* H₃PO₄-induced splitting of the Si–N bond in a water-solvated silicon nitride cluster (Si(NH₂)₃-NH₂), 6 further explicit waters, etchant at 1 mol/L, associative path: ωB97M-V/SMD//B3LYP-D4 (remark: this method missed its lab check; ωB97M-V's Si-N barriers are far below those from measured etch rates) activation free energy at 25 °C (largest rise from the reactants or any earlier minimum) 40.7 kJ mol⁻¹, per-bond log10 TST rate (rate in s⁻¹) for 1 M etchant at T = 25 °C 5.7
* bare, unpassivated (110) InP, C atom (in C2H5Zn; bonded to 2 H, C and Zn) of the adsorbed product of the step ZnEt2 → ZnEt* + Et*, coverage 0.68 per nm²: PBEsol ΔSCF on r2SCAN+rVV10 geometries (remark: its lab check passed, but had no case like this; the product may have lower forms) binding energy Eb of the carbon 1s level with respect to the vacuum level of the surface without adsorbates (calibrated to one measured line) 288.91 eV
* the reaction Ni(tmeda)Cl2* → Ni(CH3N(CH2)CH2CH2N(CH3)CH3)Cl2* + H* on Al/Ni-terminated NiAl(110) precovered with 21.9 Ni per nm², 1.64 nm² cell, tmeda: tetramethylethylenediamine: rev-vdW-DF2 (remark: this method missed its lab check on clean surfaces' barriers; the program warned about an electronic state) transition-state energy relative to the gas-phase reactant -1.86 eV, ETS(covered) − ETS(clean), both relative to the gas phase -1.59 eV
* Hf₂Si₂O₅N₂ glass, reaction Hf-O + HBr → Hf-Br + H-O of one molecule with one Hf-O bond, at one 1.97 Å bond picked as typical, with the attacked Hf bonded to 4 O and 2 N, and the leaving O to 2 Hf at an angle of 132° to the bond: r2SCAN+rVV10 (remark: this method missed its lab check on reaction energies; a learned potential made the glass; other bonds change too; the search is unsure in glasses with a metal; the molecule falls apart with no barrier; the attacked bond doesn't fully break) free energy change of the reaction at 25 °C with every gaseous species at 1 bar 1.52 eV, free energy change of the reaction at 400 °C with every gaseous species at 1 bar 2.15 eV, free energy change of the reaction at 900 °C with every gaseous species at 1 bar 2.96 eV
* hydroxyl-terminated wurtzite ZnO(0001) with bridging OH at a surface density of 5.6 nm⁻², C atom (in C6H6N; bonded to H and 2 C; one of 5 alike) of the adsorbed product of the step OH* + aniline → NHPh* + H2O, coverage 0.92 per nm²: HSE06 ΔSCF on r2SCAN+rVV10 geometries (remark: not checked against measurements; the slab has an unscreened polarization field; the product may have lower forms) core-level C 1s binding-energy shift (relative to C bonded to H and 2 C in gaseous aniline, C-C 1.39 to 1.40 Å) -2.41 eV
* one Cl atom on free-standing monolayer h-BN with an O-substituted single B vacancy (its 3 rim atoms replaced by O): RPBE-D3(0) on r2SCAN+rVV10 geometries (remark: barely checked against measurements) binding energy Eb at the lowest-energy site (with respect to the isolated atom, positive for binding) 0.60 eV, E_ads(½ Cl₂) at the deepest site 0.70 eV, energy relative to an adatom on the pristine sheet, at its deepest site 0.02 eV
* cyclo[C(CH₂)CHCHCHCH](ads) on Ir(100): RPBE//rev-vdW-DF2 (remark: the same calculation in rev-vdW-DF2 missed its lab check) adsorption energy (negative values indicate binding) -2.64 eV, E_form using CH₄ gas and H₂ gas as references 5.80 eV
* Ag diffusion along the coincidence interface of Cu(111) with two sheets of graphene, matched at 12:13 surface cells, rotated by 16.1°, graphene strained by -1.5% and -1.5%: rev-vdW-DF2 (remark: the same calculation in r2SCAN missed its lab check; an idealized interface) activation energy for migration of the Ag–vacancy pair on Cu sites along [1̄01] 0.65 eV, activation energy for migration of the Ag–vacancy pair on Cu sites along [12̄1] 0.65 eV, energy barrier for Ag interstitial or interstitialcy migration along [1̄01] 0.67 eV, energy barrier for Ag interstitial or interstitialcy migration along [12̄1] 0.67 eV
* orthorhombic yttrium trifluoride (#62), P in an interstitial position: hybrid DFT (HSE06) (remark: a lower state may be missing; this method missed its lab check on levels) PL FWHM (300 K, hole capture, initial charge 0) 0.86 eV
* hydroxylated alpha-phase Al₂O₃ (0001) with 15.3 × 10¹⁴ bridging OH groups per cm², N atom (bonded to 2 C and Ga; accepting an H bond from O; one of 3 alike) of intact adsorbed Ga(NMe2)3, coverage 0.73 per nm²: r2SCAN ΔSCF on r2SCAN+rVV10 geometries (remark: not checked against measurements) core-level N 1s binding-energy shift (relative to N bonded to 2 C and Ga in gaseous Ga(NMe2)3) -1.25 eV, initial-state part of the N 1s shift (relative to N bonded to 2 C and Ga in gaseous Ga(NMe2)3) -0.47 eV, final-state (screening) part of the N 1s shift (relative to N bonded to 2 C and Ga in gaseous Ga(NMe2)3) -0.78 eV
* α-Ga₂O₃:Sn (R-3c) with 1.56% of Ga replaced by Sn (6.5 × 10^20 cm^-3), periodic array of neutral dopants, at the undoped r2SCAN lattice, no spin-orbit coupling: LAK on r2SCAN geometries (remark: the same calculation in HSE06 missed its lab check) electron optical mass (pristine host, rigid-band model, same carrier concentration) 0.377 m_0, rigid-band unscreened plasma energy of the pristine host at equal electron density 1.54 eV
* amorphous In-Ga-Zn oxide (In:Ga:Zn = 1:4:1), O atom (bonded to 1 In, 1 Ga and 1 Zn at 1.84 to 2.07 Å), defect-free, quenched sample 6: LAK on r2SCAN geometries (remark: such values missed their lab check; a learned potential made the glass; the sign means little, as η is near 1) ¹⁷O quadrupolar coupling constant C_Q 5.22 MHz